{"formula": "thortveitite-type Sc2Ge2O7", "sg": "C2/m", "case": "biaxially strained by +1.5% in the (100) plane", "xc": "DFT (r2SCAN)", "first-shell Sc bond distance (max.) [angstrom]": 2.187, "relative change in the (100) interplanar spacing [%]": -1.488}
{"formula": "ordered Sc0.25Al0.75N", "sg": "Amm2", "case": "biaxially strained by +2% in the (010) plane", "xc": "DFT (r2SCAN)", "first-shell Sc bond distance (max.) [angstrom]": 2.072, "relative change in the (010) interplanar spacing [%]": -1.223}
{"formula": "Sc2S3", "sg": "C2/m", "case": "-2.25% uniaxial strain along [010]", "xc": "DFT (r2SCAN)", "first-shell Sc bond distance (max.) [angstrom]": 2.710, "mean ε_trans [%]": 0.548}
{"formula": "ordered Sc0.5In0.25Al0.25N", "sg": "Cmmm", "case": "biaxially strained by -1% in the (100) plane", "xc": "DFT (r2SCAN)", "first-shell Sc bond distance (max.) [angstrom]": 2.217, "relative change in the (100) interplanar spacing [%]": 0.491}
{"formula": "Sc2SSe2", "sg": "Immm", "xc": "DFT (r2SCAN)", "first-shell Sc bond distance (max.) [angstrom]": 2.711}
{"formula": "ordered Sc0.375In0.375Ga0.25N", "sg": "P2/m", "case": "biaxially strained by +1.2% in the (010) plane", "xc": "DFT (r2SCAN)", "first-shell Sc bond distance (max.) [angstrom]": 2.312, "relative change in the (010) interplanar spacing [%]": -0.673}